According to r²SCAN+rVV10, monoclinic MoTaTi2Se8 (space group Cm) has a ρ of 6.329 g/cm3, an average nearest-neighbor distance of 2.556 Å, a unit cell dimension a of 26.48 Å, a lattice parameter b of 3.418 Å, a cell parameter along the c axis of 5.977 Å and a β angle of the conventional unit cell of 103.0 degrees. At the SCAN level, hexagonal Hf2MgB6 (space group P6/mmm) shows a DOS near EF (about ±0.2 eV) of 0.154 states/eV per atom.